| formula | case | method | remark | result |
|---|---|---|---|---|
| tetragonal germanium dioxide | Cd$_{\mathrm{Ge}}$ center, charge -2, atom: Ge with 6 O at 1.80 to 1.94 Å, 2.9 Å from the defect | DFT-r2SCAN | - | net Bader charge on Ge in the ground state 2.61 e; Δq$_{Bader}$(Ge) relative to the pristine bulk 0.03 e |
| diamond cubic silicon | Bi$_{\mathrm{Si}}$–V$_{\mathrm{Si}}$ pair, charge -1, spin 1, about C3v symmetry, nucleus: Si with 4 Si at 2.36 to 2.37 Å, 3.92 Å from the atom with the most spin, mean of 6 alike | DD-PBE0 on HSE06 geometries | - | net unpaired spin inside the atomic Voronoi polyhedron 0.029 electrons |
| non-crystalline In–Ga–Zn oxide with [In]:[Ga]:[Zn] = 2:1:2 | Zn atom (bonded to 4 O at 1.87 to 2.17 Å), quenched structure 6, no defects | HSE06 on r2SCAN geometries | such values missed their lab check; a learned potential made the glass | nuclear quadrupole coupling constant C_Q of ⁶⁷Zn 33.7 MHz |
| initially bare 4H-SiC(11-20), after adsorbing 14.9 HF per nm² | reaction HF(g) → HF(surface, split or whole), 1.07 nm² cell | r2SCAN+rVV10 | this method missed its lab check on metals; a rebuilt layer, which a real surface needn't reach | average reaction energy from zero to this coverage -2.80 eV; average ΔE of reaction over the coverage range from 11.2 per nm² to the present coverage -1.67 eV |
| aqueous Si-O scission with H$_{3}$PO$_{4}$ as the etching species (Si(OH)$_{3}$-OSi(OH)$_{2}$F cluster for SiO$_{2}$) | with 3 extra explicit water molecules and 1 M etchant, via an associative route | r2SCAN-D4/SMD//B3LYP-D4 | this method missed its lab check; in ωB97M-V/SMD it lies below a neighboring minimum, so is no barrier from that side | Gibbs energy ΔG of transition state 2 (transfer of hydrogen) relative to the infinitely separated reactants at 25 °C 40.8 kJ/mol |
| Mn-for-Ti substitution at one site 0.2 Å below the TiN(100) surface | - | BEEF-vdW on rescaled rev-vdW-DF2 geometries | the same calculation in rev-vdW-DF2 missed its lab check on pure metals | E$_{sub}$ (vs. free Mn atom and solid Ti) -0.51 eV; segregation energy ΔE$_{seg}$ referenced to a like site 4.2 Å beneath the surface (negative values favour this site) -0.36 eV |
| SiCl$_{3}$OCH(CH$_{3}$)$_{2}$(ads) → SiCl$_{2}$OCH(CH$_{3}$)$_{2}$(ads) + Cl(ads) on Ti$_{5}$Si$_{3}$(0001) with mixed Si/Ti termination | - | optB88-vdW//rev-vdW-DF2 | not checked against measurements; the program warned about an electronic state | reaction energy for separately adsorbed reactants and products -2.25 eV |
| SiHCl$_{2}$ adsorbed on a silicon-terminated TaSi$_{2}$(10-12) slab precovered with 7.9 bromine atoms per nm² | simulation cell of 1.53 nm² in the surface plane | r2SCAN+rVV10//rev-vdW-DF2 | the same calculation in rev-vdW-DF2 missed its lab check on clean surfaces; the surface itself rearranges; the layer rearranges into a higher form than its reference, and a lower one may exist; an adsorbed state may be short-lived; the layer has a lower arrangement that the search missed; may include a further rebuilding of the surface | adsorption energy relative to that on the clean surface (positive = destabilized) 1.35 eV |